Simulation summary

Compound & Space group & Functional & Remark & Calculated E$_{g}$ [eV] \\
\hline
DyNdS$_{3}$ & Pnma & r2SCAN meta-GGA & 4f levels left out & 1.1 \\
InAl4Te7 & Pmn21 & HSE06 hybrid DFT & - & 0.5 \\
In(SeO4)F & C2/m & HSE06 hybrid DFT & - & 4.6 \\
Sr3Ga3N5 & P-1 & HSE06 hybrid DFT & - & 2.6 \\
Pt$_{6}$IrRh$_{2}$ & P-1 & r2SCAN meta-GGA & - & 0.0 \\
Sr4OI6 & P63mc & r²SCAN+rVV10 & - & 4.4 \\
SrMgRhZn & R3m & r2SCAN meta-GGA & - & 0.0 \\
TlCuPdF5 & Imma & HSE06 hybrid DFT & - & 2.1 \\